DFT results

Within r²SCAN+rVV10, Al2GaAs3 in Cc is found to have a calculated density of 4.26 g/cm³, a signed distance to the hull of all other phases (positive above) of 4 meV atom⁻¹ and an E_coh of 3.83 eV atom⁻¹.

PdNdSb in P63/mmc was studied in r2SCAN meta-GGA, where its calculated density equals 8.44 g/cm³, its signed distance to the hull of all other phases (positive above) equals 37 meV atom⁻¹ and its density of states at the Fermi level equals 0.33 per eV per atom.

Ni7Ge in Cmmm was studied in r2SCAN meta-GGA, where its calculated density equals 9.30 g/cm³, its signed distance to the hull of all other phases (positive above) equals 35 meV atom⁻¹, its E_coh equals 4.64 eV atom⁻¹ and its density of states at the Fermi level equals 0.84 per eV per atom.

In7Ga24AlO48 in Cm was studied in B3LYP, where its calculated density equals 5.66 g/cm³ and its signed distance to the hull of all other phases (positive above) equals 99 meV atom⁻¹.

IrBi2 in P21/c was studied in r²SCAN+rVV10, where its calculated density equals 13.68 g/cm³, its signed distance to the hull of all other phases (positive above) equals -14 meV atom⁻¹, its E_coh equals 4.29 eV atom⁻¹ and its density of states at the Fermi level equals 0.07 per eV per atom.

Within r2SCAN meta-GGA, Cu3TaTe4 in P-43m is found to have a calculated density of 6.92 g/cm³, a signed distance to the hull of all other phases (positive above) of -92 meV atom⁻¹ and an E_coh of 3.91 eV atom⁻¹.

AlAsO3 in Pnma was studied in r2SCAN meta-GGA, where its calculated density equals 5.05 g/cm³, its signed distance to the hull of all other phases (positive above) equals 250 meV atom⁻¹ and its E_coh equals 5.04 eV atom⁻¹.

Within r²SCAN+U, Mo2ScO6 in P21 is found to have a calculated density of 5.28 g/cm³ and a signed distance to the hull of all other phases (positive above) of 33 meV atom⁻¹.

Pd4CaSi2 in P42/mnm was studied in r2SCAN meta-GGA, where its calculated density equals 7.58 g/cm³, its signed distance to the hull of all other phases (positive above) equals 21 meV atom⁻¹, its E_coh equals 4.74 eV atom⁻¹ and its density of states at the Fermi level equals 0.51 per eV per atom.

Within r2SCAN meta-GGA, Sc5C2Br9 in P-1 is found to have a calculated density of 3.79 g/cm³, a signed distance to the hull of all other phases (positive above) of 71 meV atom⁻¹ and an E_coh of 4.58 eV atom⁻¹.

PtCa35N12Te18 in P1 was studied in r²SCAN+rVV10, where its calculated density equals 4.19 g/cm³, its signed distance to the hull of all other phases (positive above) equals 42 meV atom⁻¹ and its E_coh equals 4.34 eV atom⁻¹.

Y6F in R-3 (nonmagnetic calculation) was studied in r2SCAN meta-GGA, where its calculated density equals 4.60 g/cm³, its E_coh equals 4.40 eV atom⁻¹ and its density of states at the Fermi level equals 1.40 per eV per atom.

ullmannite-type IrSbSe in P213 was studied in r2SCAN meta-GGA, where its calculated density equals 10.80 g/cm³, its signed distance to the hull of all other phases (positive above) equals -118 meV atom⁻¹ and its E_coh equals 4.60 eV atom⁻¹. Experimentally, IrSbSe (P213) has a density of 11.04 g/cm³ (pyrite type, 298 K, ordered, X-ray density).

Mo7V in P4/mmm was studied in r2SCAN meta-GGA, where its calculated density equals 9.78 g/cm³, its signed distance to the hull of all other phases (positive above) equals 1 meV atom⁻¹, its E_coh equals 5.55 eV atom⁻¹ and its density of states at the Fermi level equals 0.48 per eV per atom.

Cu2ZrP2 in P-3m1 was studied in r2SCAN meta-GGA, where its calculated density equals 6.04 g/cm³, its signed distance to the hull of all other phases (positive above) equals -79 meV atom⁻¹, its E_coh equals 4.83 eV atom⁻¹ and its density of states at the Fermi level equals 0.11 per eV per atom.

Co5Sc6 in I4/mmm was studied in r2SCAN meta-GGA, where its calculated density equals 5.17 g/cm³, its signed distance to the hull of all other phases (positive above) equals -12 meV atom⁻¹, its E_coh equals 4.63 eV atom⁻¹ and its density of states at the Fermi level equals 0.38 per eV per atom.

GeSiTe3 in P-31m was studied in r²SCAN+D4, where its calculated density equals 5.49 g/cm³, its signed distance to the hull of all other phases (positive above) equals 15 meV atom⁻¹ and its density of states at the Fermi level equals 0.47 per eV per atom.

W7Sr24SbO48 in P-1 was studied in r²SCANh, where its calculated density equals 6.22 g/cm³ and its signed distance to the hull of all other phases (positive above) equals 10 meV atom⁻¹.

Within r2SCAN meta-GGA, WNb2Ba4O12 in R3m is found to have a calculated density of 6.78 g/cm³, a signed distance to the hull of all other phases (positive above) of -2 meV atom⁻¹ and an E_coh of 6.42 eV atom⁻¹.

Within r2SCAN meta-GGA, V6CoSi in Pm-3 is found to have a calculated density of 6.49 g/cm³, an E_coh of 4.98 eV atom⁻¹ and a density of states at the Fermi level of 1.285 per eV per atom.

NbNaN2 in R-3m was studied in r2SCAN meta-GGA, where its calculated density equals 5.02 g/cm³, its signed distance to the hull of all other phases (positive above) equals 12 meV atom⁻¹ and its E_coh equals 5.26 eV atom⁻¹.

Sb2TeSe2 in R-3m was studied in r²SCAN+D4, where its calculated density equals 6.02 g/cm³ and its signed distance to the hull of all other phases (positive above) equals 48 meV atom⁻¹.

Within r²SCAN+rVV10, Na3BS3 in C2/c is found to have a calculated density of 2.09 g/cm³, a signed distance to the hull of all other phases (positive above) of -67 meV atom⁻¹ and an E_coh of 3.83 eV atom⁻¹.

IrCa5 in Pnma was studied in r2SCAN meta-GGA, where its calculated density equals 3.19 g/cm³, its signed distance to the hull of all other phases (positive above) equals -7 meV atom⁻¹, its E_coh equals 3.16 eV atom⁻¹ and its density of states at the Fermi level equals 0.62 per eV per atom.

Within r²SCAN+rVV10, ZnPo in F-43m is found to have a calculated density of 7.33 g/cm³, a signed distance to the hull of all other phases (positive above) of -260 meV atom⁻¹ and an E_coh of 2.34 eV atom⁻¹. As measured, it has a density of 7.2 g/cm³ (sphalerite).

Within r²SCAN+rVV10, NaCs2Sb in P63/mmc is found to have a calculated density of 3.84 g/cm³, a signed distance to the hull of all other phases (positive above) of -2 meV atom⁻¹ and an E_coh of 1.95 eV atom⁻¹.

B1 KF was studied in r²SCAN+rVV10, where its calculated density equals 2.63 g/cm³, its signed distance to the hull of all other phases (positive above) equals -562 meV atom⁻¹ and its E_coh equals 3.86 eV atom⁻¹. Experiment gives it a density of 2.48 g/cm³ (carobbiite) and a cohesive energy of 3.8 eV per atom (from formation heats).

tetragonal FeBiO3 was studied in r²SCAN+U, where its calculated density equals 7.83 g/cm³ and its signed distance to the hull of all other phases (positive above) equals 19 meV atom⁻¹. As measured, FeBiO3 (perovskite, R3c) has a density of 8.331 g/cm³ (from unit-cell volume).

FeMnB in Fmmm was studied in revTPSS, where its calculated density equals 7.70 g/cm³ and its density of states at the Fermi level equals 0.83 per eV per atom.

Y27SnN26 in Fm-3m was studied in r²SCANh, where its calculated density equals 5.87 g/cm³ and its signed distance to the hull of all other phases (positive above) equals 127 meV atom⁻¹.

Y30Zr6N36Cl in P1 (no spin) was studied in r2SCAN meta-GGA, where its calculated density equals 5.96 g/cm³, its E_coh equals 6.42 eV atom⁻¹ and its density of states at the Fermi level equals 0.123 per eV per atom.

Al3AgAs2Se2 in P-4m2 was studied in r²SCAN+rVV10, where its calculated density equals 4.38 g/cm³, its signed distance to the hull of all other phases (positive above) equals 28 meV atom⁻¹ and its E_coh equals 3.88 eV atom⁻¹.